DFT results

| Crystal | Space group | Case | Functional | Remark | Result |
|---|---|---|---|---|---|
| anti-ThCr2Si2-type Gd₂BiO₂ | - | -1% biaxial strain in the (001) plane | HSE12s | - | volume 20.6 Å³ per atom |
| Cl1 F6 Na1 | R3̄ | - | HSE06 | - | volume 13.3 Å³ per atom |
| Cd2 Cu3 Ni3 | Pmmm | on the lattice of Pt3Ni3Cd2 | r2SCAN | - | bulk modulus 77 GPa |
| Ag5 Al7 | Amm2 | - | MACE-MPA-0 (machine-learned potential) | without LO-TO splitting | highest zone-center phonon frequency 270 cm⁻¹ |
| Ba3 Bi1 O1 | Pm3̄m | +1% biaxial strain in the (111) plane | HSE06 | - | theoretical band gap 0.00 eV |
| Mo2 Se3 Te5 V2 | Cm | at 8 GPa | HSE06 | - | theoretical band gap 0.00 eV |
| Al1 C1 N1 Nb1 | P6̄m2 | - | PBEsol | - | formation energy -0.68 eV per atom |
| ScNi2 | Fd-3m | at 10 GPa | PET-MAD-S 1.6 (machine-learned potential) | without LO-TO splitting | highest zone-center phonon frequency 377 cm⁻¹ |
| silicon diselenide (SiSe₂) | Pa3̄ | - | r²SCAN+D3(BJ) | - | density of states within about 0.4 eV of the Fermi level 0.344 states/eV per atom; energy relative to the P21/c structure 488.5 meV/atom |
| Co3 O6 Rb1 | C2/m | - | SevenNet-l3i5 (machine-learned potential) | - | volume 14.0 Å³ per atom |
| CoNi3Au2Sn8 | Pm | - | PBEsol | - | theoretical band gap 0.00 eV |
| Ag1 Al1 Cl6 Fr1 K1 | F4̄3m | - | SCAN | - | volume 26.0 Å³ per atom |